DFT results

At the RPBE on r2SCAN+rVV10 geometries level, a short-circuited W(110)/Hf0.5Zr0.5O2(001)/W(110) capacitor with a polar Pca2_1 film (8-cation-layer monodomain film, cation-ordered, sharp interfaces, bcc W electrodes strained to the film lattice, 1/2 excess N per terminal cation at the top interface, P referenced to cubic fluorite and directed toward the top electrode) (remark: not checked against measurements) shows a change in electron barrier height at the top interface relative to the stoichiometric interface of -0.04 eV. According to TASK on r2SCAN+rVV10 geometries, a short-circuited Mo(110)/Hf0.5Zr0.5O2(001)/Mo(110) capacitor with a polar Pca2_1 film (8 cation planes thick, ordered alloy, bcc Mo strained to fit the film, abrupt single-domain model, polarization counted from cubic fluorite, with W in place of all the outermost cations and 1 O added for each outermost cation at its top interface, polarized toward the top interface) (remark: not checked against measurements) has a change in electron barrier height at the top interface relative to the stoichiometric interface of 0.11 eV. According to TASK on r2SCAN+rVV10 geometries, a shorted capacitor of polar (Pca21) Hf0.5Zr0.5O2 (111) between Ru(0001) electrodes (6 cation planes thick, ordered alloy, hcp Ru strained to fit the film, abrupt single-domain model, polarization counted from cubic fluorite, with 1/2 H added for each outermost cation at its top interface, polarized away from the top interface) (remark: not checked against measurements) has a change in electron barrier height at the top interface relative to the stoichiometric interface of 0.12 eV.